First-principles data

When diffusion of the N vacancy along the Σ5 (210)[001] symmetric tilt grain boundary in rock-salt ZrN is calculated with r²SCAN (remark: not checked against measurements), the migration energy barrier in the [001] direction is 2.15 eV, the migration energy barrier in the [1-20] direction is 2.32 eV, the lowest activation energy for migration along the boundary minus that in the bulk is -1.36 eV and the migration barrier in the easiest direction minus the bulk's, plus the segregation energy is -1.30 eV. We ran r²SCAN on diffusion of the pair of substitutional O and a vacancy on N sites along the (10-12) twin boundary in WC-type TaN (remark: not checked against measurements; not relaxed in its magnetic state) and found that its migration energy barrier in the [1-210] direction is 3.53 eV, its lowest activation energy for migration along the boundary minus that in the bulk is -0.55 eV and its migration barrier in the easiest direction minus the bulk's, plus the segregation energy is -3.66 eV. When Bi migration by the vacancy mechanism in TaB2 (P6/mmm) (on Ta's site, paired with a vacancy of Ta) is calculated with RPBE on r²SCAN geometries (remark: not checked against measurements; activation energies built on it missed their lab check), the migration barrier within the (001) plane is 5.66 eV, the E$_{m}$ (3D), upper bound is 7.13 eV and the highest saddle-point energy for solute jumps, relative to the most stable solute–vacancy pair is 2.26 eV. When In diffusing interstitially in cubic Ni$_{3}$Si (Pm-3m, cubic) is calculated with r²SCAN (remark: not checked against measurements; a lower, disordered structure isn't counted), the E$_{m}$ (3D) is 2.11 eV and the solution energy at the highest saddle point, relative to bulk In is 7.31 eV.